Simulation summary

Task: estimate the r2SCAN+rVV10 result for Ca5 Mg1 Se6 (C2/m).
Answer: bulk modulus B 56 GPa

Task: estimate the r2SCAN+rVV10 result for Rh1 Se6 Ta2 (C2/m).
Answer: worst-axis ρ0λ 535 ×10⁻¹⁶ Ω m²

Q: What does r2SCAN give for La3Au4Al4 (Immm)?
A: The worst-axis ρ0λ is 26.3 ×10⁻¹⁶ Ω m².

Q: What does r2SCAN+rVV10 give for Hf1 Mg1 Se3 (Cmc21)?
A: The energy above the convex hull is 101 meV atom⁻¹, the atomisation energy per atom is 4.74 eV atom⁻¹, the ρ_calc is 5.98 g/cm³ and the ΔEf with SOC is -1.414 eV atom⁻¹.

Task: estimate the r2SCAN result for Mo1 Nb6 Ni1 (I4/mmm).
Answer: interband contribution to ε2 at 0.5 eV 132, interband contribution to ε2 at 0.75 eV 100, interband contribution to ε2 at 1 eV 69, interband contribution to ε2 at 1.25 eV 52, interband contribution to ε2 at 1.5 eV 48 and interband contribution to ε2 at 2 eV 29

Q: What does r2SCAN give for ScHf2Ga9 (P4/mmm)?
A: The n(Sc 3d) per atom summed over filled states is 2.1, the centroid of the occupied Sc 3d PDOS (EF = 0) is -2.51 eV, the n(Hf 5d) per atom summed over filled states is 3.3, the centroid of the occupied Hf 5d PDOS (EF = 0) is -3.18 eV, the n(Ga 4s) per atom summed over filled states is 1.1 and the centroid of the occupied Ga 4s PDOS (EF = 0) is -6.78 eV.

Task: estimate the r2SCAN result for Ni9 Sn1 Ti2 (P4/mmm).
Answer: width of the hyperbolic frequency range 0.00 eV and average interband ε₂ between 800 and 2500 nm 50

Q: What does r2SCAN give for Ca8 Rh1 Sn2 (C2/m)?
A: The free-carrier plasma energy without interband screening is 1.77 eV, the lowest unscreened intraband plasma energy over electric-field directions is 1.21 eV, the energy of the lowest-lying plasmon is 10.56 eV, the fraction of incident sunlight absorbed by an opaque specimen is 51 %, the light transmittance τv of a 10 nm layer is 30 % and the width of the hyperbolic frequency range is 0.01 eV.